HSE06 predicts that PbNb2O6 (Pbcn) has a computed band gap of 4.37 eV.